Calculated properties

According to r2SCAN+rVV10, triclinic C18H28CuN6O10 [P-1] has an electron effective mass m* along a direction tilted 21° from the reciprocal axis a* of 4.9 m0 and a conduction-band effective mass at 16° to the b direction of 19 m0. At the r²SCAN level, orthorhombic O2Si [Cmc21] shows a me* along c of 0.57 m0, an electron effective mass along the b axis of 0.63 m0 and an effective electron mass in the a direction of 0.64 m0. As measured, O2Si (amorphous) has an electron mass of 0.5 m_e (film, tunnelling effective mass, thermally grown thin oxide, Fowler-Nordheim tunnelling). According to r²SCAN, orthorhombic AgCrS3Sn [Cmcm] has an effective electron mass in the a direction of 0.64 m0, an electron effective mass along the b axis of 1.3 m0 and a me* along c of 3.2 m0. According to r²SCAN, triclinic Ba2CrN3 [P-1] has an electron effective mass me* at 15° to [1−1−1] of 0.77 m0, an electron effective mass me* at 23° to [1−11] of 1.2 m0 and an electron effective mass me* at 22° to [11−1] of 1.3 m0. According to r2SCAN+rVV10, monoclinic AuCl6HgTl2 [C2/m] has an electron effective mass along the b axis of 2.5 m0 and an electron m* at 3° relative to the c axis of 6.8 m0. At the r²SCAN level, Rb3SrPu2O9 [Cm] shows an electron effective mass along the b axis of 3.7 m0 and an effective electron mass in the a direction of 17 m0. At the r²SCAN level, orthorhombic BaHoLiS3 [Cmcm] shows an effective electron mass in the a direction of 0.31 m0, an electron effective mass along the b axis of 0.59 m0 and a me* along c of 0.81 m0. At the r2SCAN+rVV10 level, triclinic C17H14Cu2I2NP [P-1] shows an electron effective mass in a direction tilted 7 degrees from the a axis of 3.9 m0, an electron m* at 18° relative to the c axis of 6.3 m0 and a me* at 18° from the (010) plane normal of 9.2 m0. According to r2SCAN+rVV10, InGaS3 [C2/m] has an electron effective mass along the b axis of 0.21 m0, an electron m* at 8° relative to the c axis of 0.25 m0 and an electron effective mass m* along a direction tilted 8° from the reciprocal axis a* of 0.30 m0. At the r2SCAN+U level, rhombohedral Ni5O24P6V [R3] shows a mn* parallel to the (001) plane of 7.5 m0. At the r2SCAN+rVV10 level, monoclinic P2S7Tl2Y [C2/c] shows an electron effective mass along the b axis of 0.63 m0, an electron effective mass me* at 9° to [10−1] of 0.85 m0 and an electron effective mass me* at 5° to [101] of 3.8 m0. At the r2SCAN+rVV10 level, trigonal P2RaSr2 [P-3m1] shows a mn* parallel to the (001) plane of 0.80 m0 and a me* along c of 0.63 m0.